Task: estimate the DFT (LDA) result for Sc<sub>2</sub>MgSiO<sub>6</sub> in R-3.
Answer: elastic constant C<sub>33</sub> 259.8 GPa, elastic constant C<sub>44</sub> 82.80 GPa, VRH Poisson's ratio 0.252, longitudinal wave velocity of the polycrystalline aggregate 8.352 km s⁻¹, polycrystalline shear wave velocity 4.809 km s⁻¹ and Debye temperature from elastic constants 749.5 K

Q: What does DFT-PBEsol give for CoGe<sub>2</sub> in I4/mcm?
A: The elastic constant C<sub>33</sub> is 283.5 GPa, the elastic constant C<sub>44</sub> is 53.14 GPa, the VRH Poisson's ratio is 0.282, the longitudinal wave velocity of the polycrystalline aggregate is 5.581 km s⁻¹, the polycrystalline shear wave velocity is 3.076 km s⁻¹ and the Debye temperature from elastic constants is 428.2 K.

Task: estimate the DFT-r2SCAN result for Nb3Pt2 in P63/mmc.
Answer: elastic constant C<sub>33</sub> 290.4 GPa, elastic constant C<sub>44</sub> 78.85 GPa and VRH Poisson's ratio 0.427

Q: What does DFT-PBEsol give for RuPbBaGe<sub>2</sub> in I4mm?
A: The elastic constant C<sub>33</sub> is 118.9 GPa, the elastic constant C<sub>44</sub> is 24.30 GPa, the VRH Poisson's ratio is 0.331, the longitudinal wave velocity of the polycrystalline aggregate is 3.771 km s⁻¹, the polycrystalline shear wave velocity is 1.894 km s⁻¹ and the Debye temperature from elastic constants is 221.6 K.

Task: estimate the DFT-r2SCAN result for Ag4NpO5 in I4/m.
Answer: elastic constant C<sub>33</sub> 225.0 GPa, elastic constant C<sub>44</sub> 28.69 GPa, VRH Poisson's ratio 0.373, longitudinal wave velocity of the polycrystalline aggregate 3.728 km s⁻¹, polycrystalline shear wave velocity 1.677 km s⁻¹ and Debye temperature from elastic constants 231.1 K

Q: What does HSEsol give for PtRbCsCl<sub>4</sub>Br<sub>2</sub> in I-4m2?
A: The elastic constant C<sub>33</sub> is 17.86 GPa, the elastic constant C<sub>44</sub> is 8.23 GPa, the VRH Poisson's ratio is 0.255, the longitudinal wave velocity of the polycrystalline aggregate is 2.214 km s⁻¹, the polycrystalline shear wave velocity is 1.270 km s⁻¹ and the Debye temperature from elastic constants is 135.4 K.

Q: What does rVV10 give for SbI3 in P-31m?
A: The elastic constant C<sub>33</sub> is 22.62 GPa, the elastic constant C<sub>44</sub> is 5.42 GPa and the VRH Poisson's ratio is 0.290.

Task: estimate the DFT-r2SCAN result for Sn<sub>2</sub>Ir<sub>5</sub> in P4/mmm.
Answer: elastic constant C<sub>33</sub> 228.6 GPa, elastic constant C<sub>44</sub> 92.01 GPa, VRH Poisson's ratio 0.351, longitudinal wave velocity of the polycrystalline aggregate 4.245 km s⁻¹, polycrystalline shear wave velocity 2.033 km s⁻¹ and Debye temperature from elastic constants 264.5 K

Task: estimate the DFT-PBEsol result for Ag<sub>2</sub>Cs<sub>3</sub>I in P4/mmm.
Answer: elastic constant C<sub>33</sub> 14.81 GPa, elastic constant C<sub>44</sub> 7.48 GPa, VRH Poisson's ratio 0.237, longitudinal wave velocity of the polycrystalline aggregate 1.987 km s⁻¹, polycrystalline shear wave velocity 1.167 km s⁻¹ and Debye temperature from elastic constants 110.2 K

Q: What does DFT-r2SCAN give for rhombohedral ScCuO<sub>2</sub>?
A: The elastic constant C<sub>33</sub> is 395.3 GPa, the elastic constant C<sub>44</sub> is 20.89 GPa, the VRH Poisson's ratio is 0.352, the longitudinal wave velocity of the polycrystalline aggregate is 6.857 km s⁻¹, the polycrystalline shear wave velocity is 3.280 km s⁻¹ and the Debye temperature from elastic constants is 470.6 K.

Task: estimate the DFT-HSE06 result for TiPt6Sn in P4/mmm.
Answer: elastic constant C<sub>33</sub> 323.3 GPa, elastic constant C<sub>44</sub> 96.67 GPa, VRH Poisson's ratio 0.338, longitudinal wave velocity of the polycrystalline aggregate 4.468 km s⁻¹, polycrystalline shear wave velocity 2.210 km s⁻¹ and Debye temperature from elastic constants 295.9 K

Q: What does HSE12s give for TaCrMo<sub>2</sub>N<sub>4</sub> in P-3m1 (at the lattice parameters of Mo<sub>2</sub>CrRuN<sub>4</sub>)?
A: The elastic constant C<sub>33</sub> is 896.8 GPa, the elastic constant C<sub>44</sub> is 260.2 GPa, the VRH Poisson's ratio is 0.242, the longitudinal wave velocity of the polycrystalline aggregate is 8.284 km s⁻¹, the polycrystalline shear wave velocity is 4.833 km s⁻¹ and the Debye temperature from elastic constants is 755.9 K.

Q: What does DFT-PBEsol give for HfZrIr2Co2Cd2 in P-4m2?
A: The elastic constant C<sub>33</sub> is 232.8 GPa, the elastic constant C<sub>44</sub> is 96.85 GPa, the VRH Poisson's ratio is 0.354, the longitudinal wave velocity of the polycrystalline aggregate is 4.549 km s⁻¹, the polycrystalline shear wave velocity is 2.162 km s⁻¹ and the Debye temperature from elastic constants is 289.6 K.

Task: estimate the DFT-r2SCAN result for GaAg<sub>2</sub>PtSc<sub>4</sub> in R-3m.
Answer: elastic constant C<sub>33</sub> 180.9 GPa, elastic constant C<sub>44</sub> 37.12 GPa, VRH Poisson's ratio 0.331, longitudinal wave velocity of the polycrystalline aggregate 4.611 km s⁻¹, polycrystalline shear wave velocity 2.318 km s⁻¹ and Debye temperature from elastic constants 290.1 K

Task: estimate the DFT-PBEsol result for ordered Sr<sub>0.5</sub>Ca<sub>0.5</sub>S<sub>0.5</sub>Se<sub>0.5</sub> in R3m.
Answer: elastic constant C<sub>33</sub> 88.53 GPa, elastic constant C<sub>44</sub> 42.62 GPa, VRH Poisson's ratio 0.233, longitudinal wave velocity of the polycrystalline aggregate 5.076 km s⁻¹, polycrystalline shear wave velocity 2.997 km s⁻¹ and Debye temperature from elastic constants 333.7 K

Q: What does DFT-PBEsol give for Sc<sub>2</sub>MgGeO<sub>6</sub> in R3?
A: The elastic constant C<sub>33</sub> is 234.5 GPa, the elastic constant C<sub>44</sub> is 85.26 GPa, the VRH Poisson's ratio is 0.285, the longitudinal wave velocity of the polycrystalline aggregate is 7.960 km s⁻¹, the polycrystalline shear wave velocity is 4.368 km s⁻¹ and the Debye temperature from elastic constants is 660.2 K.

Q: What does DFT-HSE06 give for HfNi4Zn2Ge in P4/mmm?
A: The elastic constant C<sub>33</sub> is 216.3 GPa, the elastic constant C<sub>44</sub> is 74.10 GPa, the VRH Poisson's ratio is 0.338, the longitudinal wave velocity of the polycrystalline aggregate is 4.906 km s⁻¹, the polycrystalline shear wave velocity is 2.425 km s⁻¹ and the Debye temperature from elastic constants is 345.7 K.

Q: What does DFT-r2SCAN give for PtNb in P4/nmm (at the lattice parameters of NbCu)?
A: The elastic constant C<sub>33</sub> is 551.7 GPa, the elastic constant C<sub>44</sub> is 144.0 GPa and the VRH Poisson's ratio is 0.387.

Task: estimate the DFT-r2SCAN result for Al<sub>3</sub>Fe<sub>2</sub>RhHf<sub>3</sub> in P-62m.
Answer: elastic constant C<sub>33</sub> 184.2 GPa, elastic constant C<sub>44</sub> 96.94 GPa, VRH Poisson's ratio 0.336, longitudinal wave velocity of the polycrystalline aggregate 4.981 km s⁻¹, polycrystalline shear wave velocity 2.476 km s⁻¹ and Debye temperature from elastic constants 330.0 K

Task: estimate the DFT-PBEsol result for RuMo<sub>8</sub> in I4/mmm.
Answer: elastic constant C<sub>33</sub> 457.1 GPa, elastic constant C<sub>44</sub> 101.8 GPa, VRH Poisson's ratio 0.323, longitudinal wave velocity of the polycrystalline aggregate 6.401 km s⁻¹, polycrystalline shear wave velocity 3.274 km s⁻¹ and Debye temperature from elastic constants 441.2 K

Task: estimate the DFT-PBEsol result for ZnFr<sub>4</sub>P<sub>2</sub> in R-3m (at the lattice parameters of Fr<sub>4</sub>CdP<sub>2</sub>).
Answer: elastic constant C<sub>33</sub> 22.98 GPa, elastic constant C<sub>44</sub> 4.92 GPa, VRH Poisson's ratio 0.271, longitudinal wave velocity of the polycrystalline aggregate 1.891 km s⁻¹, polycrystalline shear wave velocity 1.060 km s⁻¹ and Debye temperature from elastic constants 98.73 K

Q: What does DFT-PBEsol give for Ta2Co5NiAl4 in I4/mmm?
A: The elastic constant C<sub>33</sub> is 319.7 GPa, the elastic constant C<sub>44</sub> is 136.8 GPa, the VRH Poisson's ratio is 0.278, the longitudinal wave velocity of the polycrystalline aggregate is 6.106 km s⁻¹, the polycrystalline shear wave velocity is 3.384 km s⁻¹ and the Debye temperature from elastic constants is 488.7 K.

Task: estimate the DFT-r2SCAN result for HgZr<sub>4</sub>Hf in P4/mmm.
Answer: elastic constant C<sub>33</sub> 139.7 GPa, elastic constant C<sub>44</sub> 54.96 GPa, VRH Poisson's ratio 0.326, longitudinal wave velocity of the polycrystalline aggregate 4.040 km s⁻¹, polycrystalline shear wave velocity 2.055 km s⁻¹ and Debye temperature from elastic constants 242.8 K

Q: What does rev-vdW-DF2 give for LaFAt2 in R3m?
A: The elastic constant C<sub>33</sub> is 28.96 GPa, the elastic constant C<sub>44</sub> is 6.53 GPa and the VRH Poisson's ratio is 0.285.